Computed values

When a Ga atom (neighbours O at 1.91, 1.93, 2.05, 2.10 and 2.12 Å; H at 1.76 Å; nearest metal Ga at 2.99 Å; 1.76 Å from the defect) at an O vacancy holding one H (charge -1; as H on metal; the missing O was bonded to 2 In and 1 Ga; nearest metals Zn at 1.5 Å, In at 1.9 Å, Zn at 2.1 Å, Zn at 2.6 Å and Ga at 3.0 Å) in InGaZnO4 quenched into the amorphous state at 270 K ps⁻¹ is calculated with LAK on r2SCAN geometries (remark: such values missed their lab check; a learned potential made the glass; metals trap two of the electrons, and in HSE06 such forms are almost never as stable as charge +1; includes a lasting rearrangement of the glass), the quadrupole coupling C_Q of ⁷¹Ga is 17.4 MHz and the field-gradient asymmetry η is 0.53.